First-principles data

crystal	symmetry	case	method	remark	energy of formation [eV/atom]
O4 Pb2 S2 Ti1 Zr1	I4mm, No. 107	-	LDA	-	-2.22
As1 Ga2 P1	P-4m2, No. 115	-	PBEsol	-	-0.34
RuNiCu	P3m1	-	r2SCAN	doubtful: it includes the strain energy of another functional's geometry	0.20
GeScSbTe4	I-4m2	-	PBE	-	-0.39
Al4C2Si	R3m	-	PET-MAD-S 1.6 (machine-learned potential)	doubtful: it relaxed to a cell whose proportions differ from the given one's by over 8%	0.13
LuScSi2O7	C2	-	vdW-DF-cx	-	-3.29
Ba2 Hf1 O6 Zr1	P4/mmm, No. 123	optimization started from an orthorhombic Pmmm cell	vdW-DF-cx	doubtful: it includes the strain energy of another functional's geometry	-3.73
Ba3 Bi1 Ca3 In1 O2	P-4m2, No. 115	-	PBE	-	-1.39
P2 Si1 Sn1	P3m1, No. 156	-	PBE	-	-0.04
Fe2CoPtB2	Cm	-	PBEsol	-	-0.23
Al1 Ga1 P2	P3m1, No. 156	ordered P3m1 structure with 12% unlike-atom pairs	PBE+D3(BJ)	doubtful: it includes the strain energy of another functional's geometry	-0.53
Se1 Te3 V1 W1	P3m1, No. 156	-	r2SCAN+rVV10	doubtful: it includes the strain energy of another functional's geometry	-0.34